Calculated properties

TlGaF₆ (No. 148), substitutional Zn impurity at the Ga site, site fraction 1/4; PBEsol+D3(BJ) (remark: doubtful: it includes the strain energy of another functional's geometry); substitutional energy: 4.24 eV
MnTe₂ (No. 164), substitutional Ti impurity at the Mn site, site fraction 1/9; r2SCAN+rVV10 (remark: doubtful: it includes the strain energy of another functional's geometry); substitutional energy: -0.94 eV
NbAs2 (C2/m), V substituting for Nb, 1 in 16; PET-OMat-S (machine-learned potential); substitutional energy: 0.50 eV
LaNiSb (No. 194), substitutional Pb impurity at the Sb site, site fraction 1/8; r2SCAN+SOC; substitutional energy: 1.47 eV
Mo6IrPt (Pm-3), Cu substituting for Ir, 1 in 4; PET-OMat-S (machine-learned potential); substitutional energy: 1.09 eV
Sr3SiCl2 (C2/m), Se substituting for Cl, 1 in 10; WC (remark: doubtful: it includes the strain energy of another functional's geometry); substitutional energy: -0.03 eV
Ba2WO5 (Pnma), Ti substituting for W, 1 in 4; HSE (remark: doubtful: it includes the strain energy of another functional's geometry); substitutional energy: 1.82 eV
Ti₃Co₄Zn (No. 166), substitutional Hf impurity at the Ti site (14-fold site), site fraction 1/12; GGA-PBEsol; substitutional energy: 0.24 eV